DFT results

With DFT-r2SCAN, we obtain for ordered Ba2.5Sr1.5Pt (Ibam) a calculated electronic band gap of 0.00 eV.
With DFT-HSE06, we obtain for lead antimonate (Pb2Sb2O7) (Ima2) a calculated electronic band gap of 3.19 eV.
With DFT-HSE06, we obtain for Ca2Fe2CP2 (C2/m) a calculated electronic band gap of 0.00 eV.
With DFT-HSE06, we obtain for Fr3WH7 (Fmm2) a calculated electronic band gap of 2.38 eV.